DFT results

* low-density amorphous structure of InGaZnO4 at 4.75 grams per cubic centimetre, O atom (bonded to 2 In and 1 Zn; 3.89 Å from the defect) at an O vacancy holding one H (charge +1; as H on metal; the missing O was bonded to 2 In and 1 Ga; nearest metals Ga at 1.7 Å, In at 2.1 Å, Zn at 3.3 Å, In at 3.4 Å and In at 3.6 Å): HSE06 on r2SCAN geometries (remark: such values missed their lab check; a learned potential made the glass; includes a lasting rearrangement of the glass) quadrupole coupling C_Q of ¹⁷O 5.64 MHz